Simulation summary

When CaInP (P4/nmm, tetragonal) is calculated with r2SCAN+rVV10, the atomic volume is 25 Å^3/atom.
When LaNiP (P63/mmc, hexagonal) is calculated with DFT-r2SCAN, the atomic volume is 19 Å^3/atom.